HSE06 run on monoclinic Al6AsSb5 (Cm), phosphorus substituting for antimony (P_Sb) (site 4 of 5), 1/30 substitution (remark: doubtful: it includes the strain energy of another functional's geometry) finished: ΔE_sub = -0.6 eV
r2SCAN run on SrPb2Te3 (C2/m), Sn substituting for Pb, 1 in 10 finished: ΔE_sub = 0.6 eV
LDA run on monoclinic ordered InSe0.125S0.875 (Pm), arsenic substituting for sulfur (As_S) (site 4 of 7), 1/14 substitution (remark: doubtful: it includes the strain energy of another functional's geometry) finished: ΔE_sub = 1.8 eV
BEEF-vdW run on monoclinic AgCu7 (P2/m), cadmium substituting for copper (Cd_Cu) (site 5 of 5), 1/28 substitution (remark: doubtful: it includes the strain energy of another functional's geometry) finished: ΔE_sub = 0.2 eV
mBEEF run on tetragonal Y2RuAgC (P4/mmm), tantalum substituting for yttrium (Ta_Y), 1/12 substitution (remark: doubtful: it includes the strain energy of another functional's geometry) finished: ΔE_sub = 2.0 eV
r2SCAN run on cubic Mg2GeO4 (Fd-3m), lead substituting for magnesium (Pb_Mg), 1/16 substitution finished: ΔE_sub = 6.7 eV
PBEsol run on tetragonal CrCo3 (P4/mmm), zinc substituting for cobalt (Zn_Co) (next to 8 Co and 4 Cr), 1/24 substitution finished: ΔE_sub = 0.2 eV
r2SCAN run on monoclinic Y2VO5 (C2/c), nitrogen substituting for oxygen (N_O) (site 2 of 5), 1/20 substitution finished: ΔE_sub = 2.6 eV
rVV10 run on monoclinic InGaSSe (C2/m), germanium substituting for gallium (Ge_Ga), 1/6 substitution finished: ΔE_sub = 1.1 eV
PBEsol run on tetragonal LaRu2In2B (P4/mmm), gallium substituting for boron (Ga_B), 1/4 substitution finished: ΔE_sub = 0.1 eV
LDA run on hexagonal MgCN2 (P6_3/mmc), antimony substituting for magnesium (Sb_Mg), 1/18 substitution (remark: doubtful: it includes the strain energy of another functional's geometry) finished: ΔE_sub = 6.5 eV
r2SCAN run on Cs2ScTlI6 (R-3), Br substituting for I, 1 in 18 finished: ΔE_sub = -0.6 eV